DFT results

According to DFT-PBEsol, Zr3Si3N8 (No. 174) (on the lattice of Ge3Si3N8) has an electron effective mass of 0.46 m0.
At the optB88-vdW level, a sheet of Sc2SeTe2 (+3% uniaxial strain in its plane, at right angles to a shortest lattice vector, other dimensions held) (remark: doubtful) shows an electron effective mass of 0.60 m0.
At the DFT (LDA) level, antifluorite K2Se (+3% biaxial strain in the (001) plane) shows an electron effective mass of 0.30 m0.
At the revPBE level, tin hafnium titanium oxide (Sn2HfTiO6) (No. 38) (+2.4% uniaxial strain along [001], other dimensions held) shows an electron effective mass of 1.08 m0.